Simulation summary

formula, space group, system, method, remark, result, lab value
nickel copper phosphide Ni5CuP, P4/mmm, -, PBE, -, mass per unit volume 8.02 g/cm^3; E_hull (compound itself excluded from the hull) 46 meV/atom; cohesive energy per atom 4.61 eV atom⁻¹; total density of states (TDOS) at E_F 0.93 per eV per atom, -
ordered ZrI0.5Br1.5, R3, -, HSE06, -, theoretical direct band gap 0.78 eV, -
potassium barium cobalt oxide KBaCo2O4, I-4, -, HSE06, -, maximum magnetic moment on an individual atom 2.86 μ_B; μ_0M_s 0.10 T, -
vacancy-ordered double perovskite Cs2PdBr6, Fm-3m, -, an optimally tuned hybrid with spin-orbit coupling, -, theoretical band-gap energy 2.15 eV, "band gap = 1.6 eV (vacancy-ordered perovskite, direct)"
Mg2Al intermetallic, P-62m, -, r2SCAN, -, E_form 0.01 eV atom⁻¹, -
LuMoO4(OH), C2/c, -, r2SCAN, -, mass per unit volume 4.37 g/cm^3; E_hull (compound itself excluded from the hull) 63 meV/atom; cohesive energy per atom 5.81 eV atom⁻¹, -
rubidium iron sulfide Rb2Fe3S4, Ibam, -, r2SCAN, -, theoretical band-gap energy 0.57 eV, -
cerium lutetium iridium silicide CeLuIr4Si4, P4/mmm, -, PBE, -, maximum magnetic moment on an individual atom 0.48 μ_B; μ_0M_s 0.00 T; magnitude of the spin polarization at the Fermi level 0.0 %; energy of the lowest non-ferromagnetic order relative to the ferromagnetic state -1 meV per magnetic atom, -
barium zinc tin arsenide BaZnSnAs2, P-3m1, -, r2SCAN, -, total magnetic moment per atom 0.00 μB per atom, -
SiHF3, Cmc2_1, -, HSE06, -, theoretical direct band gap 10.13 eV, -
sodium barium silver hydride NaBa2AgH6, Fm-3m, -, AFQMC on cohesion (against r2SCAN), -, AFQMC correction to the cohesive energy -0.06 eV atom⁻¹, -
Cs2AlF5, P4/mmm, -, r2SCAN, -, E_form -3.43 eV atom⁻¹, -
NaUF6, R-3, -, r2SCAN+rVV10, -, theoretical direct band gap 2.10 eV, -
Tl2CuFeCl6, P21/c, -, r2SCAN+U+rVV10, -, E_form -1.05 eV atom⁻¹, -
Na2Cu2Mn2Cl11, P-1, -, r2SCAN+U, -, mass per unit volume 2.83 g/cm^3; E_hull (compound itself excluded from the hull) 53 meV/atom; total density of states (TDOS) at E_F 0.30 per eV per atom, -
H2SeO3, P-1, -, r2SCAN+D4, -, mass per unit volume 3.08 g/cm^3; E_hull (compound itself excluded from the hull) 11 meV/atom, "H2SeO3 (P212121): density = 3004 kg/m³, or 3.004 g/cm³ (288 K)"
FeH2F5, C2/c, element: Fe, r2SCAN+U+V (U and V by linear response), -, r2SCAN+U+V max. site moment 4.09 μ_B, -
Ag2Se, C2/c, -, HSE06, -, theoretical band-gap energy 0.00 eV, "Ag2Se (β, orthorhombic, P212121): band gap = 0.15 eV (bulk)"
Ni7Pt2Al7, R-3m, -, PBE, -, E_form -0.63 eV atom⁻¹, -
potassium silver cobalt fluoride K2AgCoF6, Fm-3m, -, r2SCAN, -, mass per unit volume 4.11 g/cm^3; E_hull (compound itself excluded from the hull) -9 meV/atom; cohesive energy per atom 3.85 eV atom⁻¹, -
Li2GeIrO6, R3, -, r2SCAN, the magnetic order is undecided, maximum magnetic moment on an individual atom 1.06 μ_B; μ_0M_s 0.00 T, -
MnSe, P63mc, -, r2SCAN+rVV10, -, degree of spin polarisation of a current flowing in the best direction 0.0 %; largest altermagnetic splitting between spin-up and spin-down bands 0.00 eV; average AM spin splitting 0.000 eV; energy of the lowest non-altermagnetic order relative to the lowest altermagnetic order -38.7 meV per magnetic atom, -
LiBa2B5O10, P2_1/m, -, "G0W0 from r2SCAN, before the exciton", -, "theoretical E_g (G0W0, no excitonic correction) 7.91 eV", -
Cs9I4Cl5, I4/mmm, -, PBE, -, total magnetic moment per atom 0.00 μB per atom, -